Computed values

GaGeF7 [Imma, no. 74]
functional: r2SCAN+rVV10
net magnetic moment μ: 0.0 Bohr magnetons per atom

VNbSe4 [P-6m2, no. 187]
functional: r2SCAN+rVV10
net magnetic moment μ: 0.3 Bohr magnetons per atom

Sc2Si5Sb3 [P21/m, no. 11]
functional: r2SCAN+rVV10
net magnetic moment μ: 0.0 Bohr magnetons per atom

Mo2SnO7 [P21/c, no. 14]
functional: r2SCAN+rVV10
net magnetic moment μ: 0.0 Bohr magnetons per atom

Bi3Co5Zr5 [R3m, no. 160]
functional: r²SCAN
net magnetic moment μ: 0.2 Bohr magnetons per atom

TaCoNaO4 [P21/c, no. 14]
functional: r2SCAN+U
net magnetic moment μ: 0.0 Bohr magnetons per atom

Pb3Mg4Na4 [C2/m, no. 12]
functional: r²SCAN
net magnetic moment μ: 0.0 Bohr magnetons per atom

Cu5C2S [P3, no. 143]
functional: r²SCAN
net magnetic moment μ: 0.0 Bohr magnetons per atom

WCu3 [P1]
functional: r²SCAN
net magnetic moment μ: 0.0 Bohr magnetons per atom

CdZnGe2As2P2 [C2]
functional: r2SCAN+rVV10
net magnetic moment μ: 0.0 Bohr magnetons per atom

ZnGeSiO5 [C2/c]
functional: r2SCAN+rVV10
net magnetic moment μ: 0.0 Bohr magnetons per atom

MnRhO5Se [P21/c, no. 14]
functional: r2SCAN+U+rVV10
net magnetic moment μ: 0.0 Bohr magnetons per atom

Al2FeBr8 [C2/m, no. 12]
functional: r2SCAN+U+rVV10
net magnetic moment μ: 0.0 Bohr magnetons per atom

Ru2TiP3 [P21/m, no. 11]
functional: r2SCAN+rVV10
net magnetic moment μ: 0.0 Bohr magnetons per atom

In2B [C2, no. 5]
functional: r²SCAN
net magnetic moment μ: 0.0 Bohr magnetons per atom

TlYNbO2 [P-1]
functional: r²SCAN
net magnetic moment μ: 0.0 Bohr magnetons per atom

LiMnSe2 [P-31m]
functional: r²SCAN
net magnetic moment μ: 1.0 Bohr magnetons per atom

RuRh2Te6 [P2/m, no. 10]
functional: r2SCAN+rVV10
net magnetic moment μ: 0.0 Bohr magnetons per atom

TiBe [Pm-3m]
functional: r²SCAN
net magnetic moment μ: 0.0 Bohr magnetons per atom

BaCaS2 [Fd-3m]
functional: r²SCAN
net magnetic moment μ: 0.0 Bohr magnetons per atom

Be2CON2 [P63mc, no. 186]
functional: r2SCAN+rVV10
net magnetic moment μ: 0.0 Bohr magnetons per atom

Zn2OSe [Pna21, no. 33]
functional: r2SCAN+rVV10
net magnetic moment μ: 0.0 Bohr magnetons per atom

In6B [Pm]
functional: r²SCAN
net magnetic moment μ: 0.0 Bohr magnetons per atom

Hf2ZrNi9 [R-3m]
functional: r²SCAN
net magnetic moment μ: 0.0 Bohr magnetons per atom

MoY3N5 [P4/nmm, no. 129]
functional: r²SCAN
net magnetic moment μ: 0.0 Bohr magnetons per atom

FeNa2I4 [Amm2, no. 38]
functional: r2SCAN+U+rVV10
net magnetic moment μ: 0.0 Bohr magnetons per atom

Nb3InO6 [Pnma, no. 62]
functional: r²SCAN
net magnetic moment μ: 0.0 Bohr magnetons per atom

Cu15O12(AsO4)2 [P-1]
functional: HSEsol
net magnetic moment μ: 0.0 Bohr magnetons per atom

Ga4Co8Fe3W [P4/mmm, no. 123]
functional: r²SCAN
remark: the magnetic order is undecided
net magnetic moment μ: 1.2 Bohr magnetons per atom

IrMg3O6 [Ia-3, no. 206]
functional: r²SCAN
net magnetic moment μ: 0.0 Bohr magnetons per atom

Li7SbS2 [Imm2, no. 44]
functional: r2SCAN+rVV10
net magnetic moment μ: 0.0 Bohr magnetons per atom

InGa3Se6 [P32]
functional: r2SCAN+rVV10
net magnetic moment μ: 0.0 Bohr magnetons per atom